First-principles data

orthorhombic Co₃Fe₃Ni₂ in Immm, No. 71 by PBEsol+DMFT → largest persistent d-electron local moment in the paramagnet 2.296 Bohr magnetons, instantaneous d-shell moment (maximum over sites) 2.612 Bohr magnetons
HfWAg in P4/nmm by r²SCAN → density 14.56 g/cm³, mean nearest-neighbor separation 2.819 Å, cell length a 3.301 Å, unit-cell parameter c 9.843 Å, mean W-site bond distance (CN = 14) 3.027 Å
MoReSe4 in P-6m2 by rev-vdW-DF2 → mean atomic volume 20.3 Å³ per atom
tetragonal CMo₂PrSi₂ in P4/mmm, No. 123 by r²SCAN → DOS within ~0.2 eV of EF 0.463 states/eV per atom